Calculated properties

According to r²SCAN, BaMnIrO6 (space group P312) has a Neel temperature of 234 K. According to r2SCAN+rVV10, cubic SiC2N4(111) on a hexagonal Sc2O2S(0001) substrate has a work of separation of 0.82 J/m². According to r²SCAN, TiVRhGa (space group F-43m) has a mean spins with what they induce (Ti) of 0.43 μB. According to r2SCAN+rVV10 with HSE06 band edges, R-3m SrSn2As2(0001) on P3221 SiO2(10-10) (remark: this method failed a lab check: a barrier's change between two metals on one substrate) has an electron barrier of 3.18 eV and a hole barrier of 4.68 eV. At the r²SCAN level, the 193Ir Mössbauer spectrum of Y2RhIrIn4 (space group Amm2) shows a quadrupole splitting (Ir) of -1.44 mm/s, a field gradient Vzz (Ir) of -8.95 ×10²¹ V/m² and a field gradient's asymmetry (Ir) of 0.50. According to r2SCAN+rVV10, P6/mmm SrPd5(0001) on C2/c Al2Ge2O7(11-1) has an interface dipole of -1.82 eV. According to r²SCAN, Sc3ZrN3 (space group I-43m) has an electrons outside the atoms per formula unit of 0.05. According to r2SCAN+rVV10, cubic TiW(100) [bcc (100)] on an orthorhombic Sr3GeO(010) substrate (remark: this method failed a lab check: work of separation) has a work of separation of 1.23 J/m².